compound & case & functional & remark & energy of the hydroxyl pair with respect to the undissociated molecule [eV] \\
\hline
interstitial H2O (molecular or as 2 OH) in amorphous InGaZnO$_4$ quenched at 3 K/ps & at a site beside a void where it rests at charge 0 as a whole molecule, with O bonded to Zn at 2.08 Å & DD-PBE0 & a learned potential made the glass; not checked against measurements, and a related check on crystals missed; one site in one model & 0.28 \\